Computed values

- TiFeCoAl (F-43m): r2SCAN+rVV10 cell volume per atom 11.9 Å³ per atom